When Y2Zn5Ge [Cmcm] is calculated with DFT (r2SCAN), the volume is 18.3 Å³/atom.
When cubic ordered W0.5Mo0.5Mn2 [F-43m] is calculated with DFT (r2SCAN) (remark: With all its spins parallel, the crystal lies 139 meV per spin above this order in r2SCAN, which is far less than in the model. So its spins don't follow the model, and none of these values can be relied on), the mean spins with what they induce (Mn) is 2.73 μB.
We ran DFT (r2SCAN) on monoclinic AgCu3F6 [C2/m] and found that its energy of formation is -1.58 eV/atom.
When tetragonal BaPdAgSn2 [I-4m2] is calculated with DFT (r2SCAN), the states at the Fermi level is 0.48 per eV per atom.
We ran r²SCAN+U on monoclinic Na2CoCl2F2 [C2/m] and found that its hole mass (along b) is 5.9 m_e, its hole mass (at 17° from [10−1]) is 13 m_e and its hole mass (at 20° from [101]) is 33 m_e.
When GdIrH6 [R-3m] is calculated with r²SCAN shifted to the HSE06 gap, the onset of direct absorption at 1 per μm is 3.32 eV, the calculated onset above band gap is 0.33 eV, the onset of direct absorption at 10 per μm is 3.94 eV, the direct absorption at 589 nm is 0.00 per μm and the efficiency of an ideal solar cell 0.5 μm thick by direct absorption is 2.1 %.
When triclinic C28H24N8O10Zn [P-1] is calculated with r²SCAN+rVV10, the volume is 9.1 Å³/atom.
When orthorhombic Mg3Pd3Zn2 [Immm] is calculated with DFT (r2SCAN), the interband ε2 (3 eV) is 7.0 and the interband ε2 (5 eV) is 4.7.